crystal; case; theory; remark; result
amorphous indium gallium zinc oxide with an atomic ratio of In:Ga:Zn = 3:2:1; O atom (bonded to 3 In and 1 Ga at 1.85 to 2.43 Å), non-defective cell, melt-quench realization 6; HSE06 on r2SCAN geometries; "such values missed their lab check; a learned potential made the glass"; C_Q(¹⁷O) -2.89 MHz
amorphous Ga-Zn oxide (Ga:Zn = 2:1); "O atom (bonded to 3 Ga and 1 Zn; to 2 Ga and 1 Zn without the defect; 3.47 Å from the defect) at interstitial H (charge -1; as a hydroxyl; nearest metals Zn at 2.4 Å, Ga at 2.4 Å, Ga at 2.4 Å, Zn at 2.5 Å and Ga at 2.6 Å)"; r²SCAN; "such values missed their lab check; a learned potential made the glass; metals trap two of the electrons; includes a lasting rearrangement of the glass"; "C_Q(¹⁷O) -1.79 MHz; EFG asymmetry parameter η 0.69"
amorphous oxide of In and Ga in the atomic ratio 1:2; O atom (bonded to 3 In and 1 Ga at 1.93 to 2.33 Å), non-defective cell, melt-quench realization 7; r²SCAN; "such values missed their lab check; a learned potential made the glass"; "C_Q(¹⁷O) 2.20 MHz; EFG asymmetry parameter η 0.14"
amorphous oxide of In and Ga in the atomic ratio 1:5; "O atom (bonded to 1 In and 3 Ga; to 1 In and 2 Ga without the defect; 3.98 Å from the defect) at interstitial H (charge -1; as a hydroxyl; nearest metals Ga at 2.6 Å, In at 2.7 Å, Ga at 2.8 Å, Ga at 2.9 Å and Ga at 3.2 Å)"; HSE06 on r2SCAN geometries; "such values missed their lab check; a learned potential made the glass; metals trap two of the electrons, and in HSE06 such forms are almost never as stable as charge +1; includes a lasting rearrangement of the glass; the sign means little, as η is near 1"; C_Q(¹⁷O) -2.84 MHz
amorphous oxide of Ga and Zn in the atomic ratio 5:1; O atom (bonded to 3 Ga at 1.85 to 2.07 Å), non-defective cell, melt-quench realization 6; HSE06 on r2SCAN geometries; "such values missed their lab check; a learned potential made the glass"; C_Q(¹⁷O) 5.23 MHz
amorphous oxide of In and Ga in the atomic ratio 1:1; O atom (bonded to 3 In and 1 Ga at 1.84 to 2.32 Å), non-defective cell, melt-quench realization 7; r²SCAN; "such values missed their lab check; a learned potential made the glass"; "C_Q(¹⁷O) -1.98 MHz; EFG asymmetry parameter η 0.65"
non-crystalline Ga₂O₃; "O atom (bonded to 3 Ga; 3.18 Å from the defect) at interstitial H (charge -1; as H on metal; nearest metals Ga at 1.6 Å, Ga at 2.5 Å, Ga at 3.0 Å, Ga at 3.2 Å and Ga at 3.3 Å)"; HSE06 on r2SCAN geometries; "such values missed their lab check; a learned potential made the glass; usually not the lowest form at this charge; includes a lasting rearrangement of the glass; the sign means little, as η is near 1"; C_Q(¹⁷O) 5.27 MHz
amorphous In-Ga-Zn oxide (In:Ga:Zn = 1:4:1); "O atom (bonded to 1 In and 3 Ga; 2.83 Å from the defect) at an O vacancy holding two H (charge 0; as two H on metals; the missing O was bonded to 3 Ga and 1 Zn; nearest metals Ga at 1.7 Å, Ga at 2.0 Å, Ga at 2.4 Å, Zn at 2.7 Å and Ga at 3.5 Å)"; HSE06 on r2SCAN geometries; "such values missed their lab check; a learned potential made the glass"; C_Q(¹⁷O) 2.09 MHz
amorphous oxide of Ga and Zn in the atomic ratio 1:1; O atom (bonded to 1 Ga and 3 Zn at 1.88 to 2.11 Å) (the lower in coupling of 2 such), non-defective cell, melt-quench realization 4; r²SCAN; "such values missed their lab check; a learned potential made the glass"; "C_Q(¹⁷O) -2.54 MHz; EFG asymmetry parameter η 0.60"